Calculated properties

Q: What does OFR2 give for a neutral N interstitial in As [P-3m1] (36-atom cell, from the pure elements) (remark: doubtful: it includes the strain energy of another functional's geometry)?
A: The E_f is 1.9 eV.

Task: estimate the vdW-DF3-opt2 result for Zr3Ti3Au2 [Pmm2].
Answer: electronic density of states near the Fermi level (within about 0.4 eV) 1.130 states/eV per atom

Task: estimate the GGA-PBEsol result for the (001) surface of alpha-Cu3V2O8 [P-1] (6.1 Å film) (remark: doubtful).
Answer: surface energy 0.4 J/m^2

Task: estimate the GGA-PBEsol result for the (101) MnNi2 surface [I41/amd, no. 141] (10.4 Å thin film).
Answer: workfunction 4.4 eV